Calculated properties

CdZn3Se4 [P-4m2], Cd vacancy, in the growth that favours it most by r2SCAN+rVV10 with HSE06 band edges → formation energy in the +2 charge state with the Fermi level at the valence band maximum 1.57 eV, formation energy in the 0 charge state with the Fermi level at the valence band maximum 2.12 eV, formation energy in the -1 charge state with the Fermi level at the valence band maximum 2.23 eV, formation energy in the -2 charge state with the Fermi level at the valence band maximum 3.13 eV
ferroelectric LiTaO3 [R3c], N_{i}, in the growth that favours it most by r2SCAN with HSE06 band edges → formation energy in the +5 charge state with the Fermi level at the valence band maximum -4.30 eV, formation energy in the +4 charge state with the Fermi level at the valence band maximum -3.16 eV, formation energy in the +3 charge state with the Fermi level at the valence band maximum -1.72 eV, formation energy in the 0 charge state with the Fermi level at the valence band maximum 5.42 eV, formation energy in the -1 charge state with the Fermi level at the valence band maximum 8.72 eV, formation energy in the -2 charge state with the Fermi level at the valence band maximum 12.98 eV
α-P3N5 [C2/c], (100) surface, ending in PN2 over PN, PN2 and N, from the bulk band edges by HSE → electron affinity (EA) 2.30 eV
InSbS3 [Pnma], vacancy-mediated In self-diffusion, ion charge: 3, path: the easiest by HSE06 on a learned potential's paths → migration energy 1.23 eV
In8As7P [F-43m], P_{In}, site 16e at 0.13 0.13 0.13, in the growth that favours it most by r2SCAN+rVV10 with HSE06 band edges (remark: further charges may be stable) → defect formation energy E^f for a mid-gap Fermi level 1.13 eV
GeSiO4 (01-11) [P3121], terminated by a half layer of GeO2 over GeO2 and Si, from the bulk band edges by HSE → electron affinity (EA) 3.01 eV
Cu2CdSnSeS3 [I-42m], random alloy by r²SCAN → mixing enthalpy 3.5 meV per atom, symmetric Margules parameter W 0.037 eV per shared site, density 5.04 g/cm3, excess volume relative to Vegard's law -0.1 %
LaBO3 (100) [Pnma], terminated by BO3 over 2 La by r²SCAN → position of filled surface states above the valence band edge 0.42 eV, unoccupied surface-state depth (Ec − Ess) 0.38 eV, directionally averaged tensile surface stress 1.0 N/m
A-La2O3, Hf_{La} by HSE (remark: a level of Hf_La(0) may be missing) → metastable (+/0) CTL above the VBM 4.91 eV, metastable (+/0) CTL below the CBM 0.40 eV, metastable (0/-) CTL above the VBM 4.88 eV, metastable (0/-) CTL below the CBM 0.43 eV
CaPd4Ag (111) [F-43m], terminated by a half layer of Ag over Pd and, on the other side, terminated by a half layer of Ag over 3 Pd by r²SCAN → mean surface excess energy per unit area 1.29 J m-2, average isotropic surface stress (positive = tensile) 0.9 N/m
CsCl-type ScIr (111), terminated by Sc over Ir by r²SCAN → work function Φ 2.99 eV
Mg5CrRh6 (011) [Immm], terminated by Rh over Mg and Rh by r²SCAN → work function Φ 3.91 eV